At the DFT-HSE06 level, interstitial O atom in the vicinity of the a-SiO2/a-InGaZnO4 interface (2.9 Å into the amorphous InGaZnO4 from interface 2, bonded to 2 O + 1 Zn at charge +2, bonded to 1 In + 1 Si + 2 Zn at charge -2) (remark: one site in one model; its depth differs with its charge; this method missed its lab check; includes rebonding) shows a vertical level above valence band of amorphous InGaZnO4 (charge +1 to 0) of 3.30 eV, a relaxation energy after the vertical transition (charge +1 to 0) of 2.14 eV, a vertical level above valence band of amorphous InGaZnO4 (charge 0 to +1) of 0.03 eV, a relaxation energy after the vertical transition (charge 0 to +1) of 1.12 eV and a mass-weighted displacement ΔQ between the charge states (+1/0) of 9.1 amu^½ Å. According to DD-PBE0 on HSE06 geometries, Ga on the As site in GaAs (charge +1, spin 3/2, about Td symmetry, nucleus: As with 4 Ga at 2.44 to 2.47 Å, 4.03 Å from the atom with the most spin, mean of 12 alike) (remark: the ground state is unsure; the isotropic part lacks core polarization) has an isotropic ⁷⁵As hyperfine coupling a of 8.55 MHz and an axial ⁷⁵As hyperfine coupling b (A∥ = a + 2b) of 6.72 MHz. At the ωB97X-D3(BJ) level, the gas-phase abstraction Si(CH3)3(N(CH3)2) + H → Si(CH3)3(N(CH2)(CH3)) + H2 shows a reaction entropy at 298 K and 1 bar of 26.3 J/(mol K) and a zero-point contribution to the reaction enthalpy of -9.5 kJ/mol. At the DFT-PBEsol level, Ba5Al5Pb (No. 187) (r²SCAN geometry) shows a ballistic conductance per area (across the (0001) plane) of 0.176 ×10¹⁵ S/m², a ballistic conductance per area (across the (10-10) plane) of 0.159 ×10¹⁵ S/m², a ballistic conductance per area (across the (11-20) plane) of 0.166 ×10¹⁵ S/m² and a ballistic conductance per area (across the (10-11) plane) of 0.178 ×10¹⁵ S/m². At the ωB97M-V//PBE0-D3(BJ) level, the gas-phase reaction SiMe3(iBu) → SiHMe3 + Me2C=CH2 (remark: not checked against measurements) shows a reaction enthalpy at 298 K of 107.2 kJ/mol, a Gibbs energy of reaction at 298 K and 1 bar of 59 kJ/mol, a Gibbs energy of reaction at 500 K and 1 bar of 25 kJ/mol and a Gibbs energy of reaction at 700 K and 1 bar of -10 kJ/mol. At the DFT-r2SCAN level, a substrate-free layer, 0.44 nm thick, parallel to the (11-20) plane of TaN (No. 187) (3 monolayers) (remark: this method missed its lab check on elements' work functions; magnetic here, unlike the bulk, perhaps spuriously) shows a work function of 4.31 eV. At the optB88-vdW on rev-vdW-DF2 geometries level, an ordered monolayer of the thiol C2H6S (R-SH → RS* + ½ H2, R = ethyl) on clean Ru(0001) (molecules packed at 5.29 per nm², 1 to a cell) (remark: this kind of calculation missed its lab check; such changes were mostly too negative; noisy by about 0.05 eV) shows a change in work function on coating of -2.41 eV. At the r2SCAN+rVV10 + harmonic transition-state theory on rescaled rev-vdW-DF2 geometries and vibrations level, outward hopping of atomic H at the Cu(110) facet (1.8 H atoms per nm², from the lowest-energy site 2.15–4.3 Å below the surface to the lowest-energy site up to 2.15 Å below it, without tunneling) shows a log10 of the rate constant in s⁻¹ (200 °C) of 8.4, a log10 of the rate constant in s⁻¹ (300 °C) of 9.2 and a log10 of the rate constant in s⁻¹ (400 °C) of 9.7. According to LDA on r2SCAN+rVV10 geometries, a free-standing (110) film of 6 cation layers cut from α-PbO2-type (Pbcn) TiO2 (indexed on a 4.5 × 5.5 × 4.9 Å cell, bare) (remark: not checked against measurements; these methods wrongly put other TiO2 phases below rutile) has an energy relative to the bulk rutile (P42/mnm) phase of 189.2 meV per cation and an energy of the crystal that it was cut from relative to the bulk rutile (P42/mnm) phase of -28.2 meV per cation. At the ωB97M-V//ωB97X-D3(BJ) level, gaseous NbO(OH) (name: hydroxooxoniobium) (remark: not checked against measurements; spin-contaminated) shows a vertical electron affinity of 0.94 eV. According to LAK on r2SCAN geometries, an In atom (bonded to 6 O at 2.14 to 2.21 Å) in In-Ga-O in the amorphous phase (In:Ga at. ratio 2:1) (quenched structure 2, no defects) (remark: such values missed their lab check, which had only other elements; a learned potential made the glass) has a quadrupole coupling C_Q of ¹¹⁵In of -90 MHz. According to r2SCAN+rVV10, polar o-Hf0.5Zr0.5O2 with 6.25% of the cations replaced by Co and 3.12% of the O sites left vacant as compensation (cell relaxed to zero stress, single Hf15Zr15Co2O62 SQS, all units switched together through Pbcm, oxygen penetrating the cation planes) has a volume per cation site (at the transition state) of 32.82 Å³ and a theoretical band gap (at the transition state) of 1.55 eV. According to DFT-HSE06, a substitutional Li impurity at the In site in InP (μ_tot(q = -1) = 1 μB, μ_tot(q = -2) = 0 μB) (remark: from an extrapolated curve; such values missed their lab check) has a relaxation energy (charge -1, from the geometry of charge -2) of 0.22 eV and a Huang Rhys factor (charge -1, from the geometry of charge -2) of 19. At the HSE06 on r2SCAN geometries level, an O atom (bonded to 1 In, 2 Ga and 1 Zn; 2.91 Å from the defect) at interstitial H (charge +1; as a hydroxyl; nearest metals Ga at 2.4 Å, Zn at 2.5 Å, In at 2.5 Å, Zn at 2.7 Å and In at 2.7 Å) in a-InGaZnO (In:Ga:Zn = 4:2:3) (remark: such values missed their lab check; a learned potential made the glass; the sign means little, as η is near 1) shows a quadrupole coupling C_Q of ¹⁷O of -2.44 MHz. At the scalar-relativistic MP2 level, the W + Hg system (two neutral atoms in free space) (lowest-energy state found, zero impact parameter, as a function of c.m. collision energy) (remark: not checked against measurements; lacks spin-orbit coupling, which matters here) shows a distance of closest approach (at 1 eV) of 2.251 Å, a distance of closest approach (at 3 eV) of 2.081 Å, a distance of closest approach (at 30 eV) of 1.560 Å and a distance of closest approach (at 100 eV) of 1.265 Å. According to HSE06//r2SCAN+rVV10, the removal of one surface atom as SiCl(g) on OH/H-terminated Si(100)-(2×1), one OH and one H per dimer with the OH all on one side of the row, with 0.8 OH per nm² replaced by Cl (1.18 nm² surface cell) (remark: not checked against measurements; an upper bound) has a removal energy (at the easiest site found, with any ligands taken from the surface) of 6.07 eV. According to DFT-HSE06, C on O's site in monoclinic ZrO2 (P21/c) (charge +3, spin 1/2, on the O site with 3 Zr at a mean 2.09 Å, about C1 symmetry, nucleus: Zr with 7 O at 2.09 to 2.23 Å, 2.92 Å from the atom with the most spin) (remark: the isotropic part is numerically unsure by about 3 MHz; the isotropic part lacks core polarization) has a principal ⁹¹Zr hyperfine value (smallest in size) of -6.34 MHz, a principal ⁹¹Zr hyperfine value (middle in size) of -6.48 MHz and a principal ⁹¹Zr hyperfine value (largest in size) of -11.7 MHz. At the transition-state theory on RPBE//r2SCAN+rVV10 level, the reaction In(CH3)2* → InCH3* + CH3* (decomposition of an adsorbed fragment; the group's CH3 moves to a surface Ga atom that is three or more bonds from its site, and its In atom bonds to a surface N atom that is two bonds from its site) at two bonded surface atoms (Ga-H and N-In(CH3)2) on otherwise clean (10-10)-oriented GaN surface (1.32 nm² surface cell) (remark: r2SCAN+rVV10 missed its lab check on barriers; the surface rearranged as it relaxed) shows a log10 of the rate constant of crossing the barrier in s⁻¹ (700 °C) of 11.3, a log10 of the rate constant of crossing the barrier in s⁻¹ (900 °C) of 11.5 and a log10 of the rate constant of crossing the barrier in s⁻¹ (1100 °C) of 11.6. At the DFT (LDA) level, wurtzite AlN alloyed with Mg and Ta at 25% and 12.5% of the cation sites, respectively ((0001) film, -1% biaxial strain, one Al30Mg12Ta6N48 SQS) (remark: the same calculation in r2SCAN+rVV10 missed its lab check) shows an electromechanical coupling kt² of 13.6 %. According to PBE0-D3(BJ), the gas-phase reaction GaF3 + H2S → GaF2(SH) + HF (remark: not checked against measurements) has a reaction enthalpy at 298 K of -29.8 kJ/mol and a reaction entropy at 298 K and 1 bar of 3 J/(mol K). According to DFT-r2SCAN, an O atom (bonded to 4 Zn; 3.74 Å from the defect) at interstitial H (charge -1; as a hydroxyl; nearest metals Zn at 2.3 Å, Zn at 2.3 Å, In at 2.5 Å, Zn at 2.6 Å and Zn at 2.6 Å) in In-Zn-O in the amorphous phase (In:Zn at. ratio 1:5) (remark: such values missed their lab check; a learned potential made the glass; it may ionize in a larger cell; metals trap two of the electrons, and in HSE06 such forms are almost never as stable as charge +1; includes a lasting rearrangement of the glass) has a quadrupole coupling C_Q of ¹⁷O of -2.33 MHz and a field-gradient asymmetry η of 0.19. At the ωB97M-V//r2SCAN+rVV10 level, Si(OEt)4 adsorbed on amorphous Al2O3 with 7.2 OH per nm² (adsorbed without dissociation, 0.45/nm²) (remark: not checked against measurements; one small patch, and a learned potential made the glass; the surface is metastable, as it has a lower form) shows an adsorption energy (negative if bound) of -1.71 eV. At the r2SCAN ΔSCF on r2SCAN+rVV10 geometries level, a Mo atom (in ClMoO2; bonded to 2 O and Cl, and to 3 O of the surface) of the adsorbed product of the step O-H* + MoO2Cl2 → O-MoO2Cl* + HCl on 4H-SiC(0001) with a monolayer of OH (one on each top Si site) (1.02 nm⁻² coverage) (remark: its lab check passed, but had no case like this; an idealized termination; its calibration, in a metal, may not carry over; the product may have lower forms; less sure, as electrons probably drifted into a level that the hole pulls down; functionals disagree widely; less sure for a transition metal in a compound) shows a core-level Mo 3d5/2 binding energy (from the vacuum level of the adsorbate-free surface, calibrated to one measured line) of 237.01 eV. At the harmonic transition-state theory on RPBE//rev-vdW-DF2 level, the reaction NbCl2* → NbCl* + Cl* on Si-terminated NbSi2(10-12) (remark: the surface itself rearranges; the saddle has no imaginary mode on a rigid slab) shows a log10 of the forward rate constant in s⁻¹ (200 °C) of 13.0, a log10 of the forward rate constant in s⁻¹ (300 °C) of 13.1 and a log10 of the forward rate constant in s⁻¹ (400 °C) of 13.1. At the optB88-vdW//rev-vdW-DF2 level, the step NiCl2* + Si* → NiCl* + SiCl* on the Ni-terminated δ-Ni2Si(100) surface (axis setting b < a < c) (remark: this method puts whole depositions too far uphill; the surface itself rearranges) shows a reaction energy (each species adsorbed separately) of 0.05 eV. At the r2SCAN+rVV10 level, w-CuBr with a 180° domain wall on (10-10) (IDB* polarity boundary, zigzag orientation) (remark: not checked against measurements; small changes of the gap are unreliable) shows a theoretical band gap (of a single domain, on the supercell's k-mesh) of 0.92 eV, a theoretical band gap (with the walls, on the supercell's k-mesh) of 0.90 eV, a valence band edge relative to a single domain's of -0.06 eV and a conduction band edge relative to a single domain's of -0.08 eV. According to DFT-r2SCAN, HfO2 in the tetragonal P42/nmc structure with Yb replacing 6.25% of the cations, charge-balanced by vacancies on 1.56% of the O sites (0 GPa, Hf30Yb2O63 quasirandom supercell, single configuration) (remark: the same calculation in r2SCAN+rVV10 missed its lab check; the tetragonal cell is distorted, and is tetragonal only on average; functionals disagree widely) has a mean static permittivity (at fixed strain) of 38.0, a lowest principal static permittivity (at fixed strain) of 20.2, a middle principal static permittivity (at fixed strain) of 38.8 and a highest principal static permittivity (at fixed strain) of 55.1. According to DFT-r2SCAN, diffusion of the Zn_In-Vac_In complex in cubic In2O3 (path: the lowest for long-range travel, charge -4) (remark: the pair may not be bound; not checked against measurements) has a migration barrier of 2.01 eV. According to ωB97M-V//ωB97X-D3(BJ), the fragmentation of an isolated SnCl2(CO) molecule into SnCl2⁻ and CO upon electron attachment (remark: not checked against measurements) has a thermochemical threshold energy at 0 K of -1.42 eV. According to RPBE, Ru at the Σ19 (116)[1-10] symmetric tilt grain boundary in bcc Mo (one solute atom per 0.61 nm²) (remark: only its sign in r2SCAN was checked against measurements) has a Rice-Wang change in the work of separation per solute atom (negative if embrittling) (solute at its most stable site on either fracture surface) of -0.04 eV. According to optB88-vdW//rev-vdW-DF2, Al(CH3)2ClI* → Al(CH3)ClI* + CH3* on Al-terminated Al3Ta(110) (remark: this method puts whole depositions too far uphill) has a reaction energy (each species adsorbed separately) of -0.31 eV. At the RPBE//rev-vdW-DF2 level, C2H5 adsorbed on Co/Si-terminated CoSi2(110) (remark: the same calculation in rev-vdW-DF2 missed its lab check) shows a formation energy (against CH4(g) and H2(g)) of 1.44 eV.